Simulation summary

According to hybrid DFT (HSE06), a neutral Ge vacancy (next to 3 Si and 1 Sn) in GeSiCSn (Pm) (32-atom supercell, referenced to the pure elements) (remark: doubtful: it includes the strain energy of another functional's geometry) has a formation enthalpy of 1.9 eV.

At the TM level, NbFe₈Al₃ (P3m1) shows a DOS within ~0.4 eV of EF of 0.816 states/eV per atom, a spin polarisation of the electronic states near the Fermi level of 1.40 % and a max. atomic spin moment ms of 1.956 μ_B.

According to BEEF-vdW, a (101̄0) slab of Ca₆PdBi₂ (P6̄2m) (t_film = 21.7 Å) (remark: doubtful: it includes the strain energy of another functional's geometry) has a surface formation energy of 0.5 J/m2.

At the DFT (r2SCAN) level, the (100) surface of BaSrCdPBi (Cmc21) (9.2 Å film) shows an IP of 3.5 eV.

According to MACE-MPA-0 (machine-learned potential), a (100) slab of Ta₇Nb (I4/mmm) (t_film = 9.3 Å) has a surface formation energy of 2.2 J/m2.

According to hybrid DFT (HSE06), a (100) slab of Zr₂PtSi₂ (P4/mbm) (t_film = 12.7 Å) has a DOS within ~0.2 eV of EF of 0.342 states/eV per atom.

At the PET-OMat-S (machine-learned potential) level, P substituting for As in Hf2Ni9As (P4/mmm) (1 in 4) shows a substitutional energy of -0.3 eV.

According to DFT (r2SCAN), Mg3TiZn8 (P3m1) has a lattice constant a of 5.092 Å and a lattice parameter c of 8.346 Å.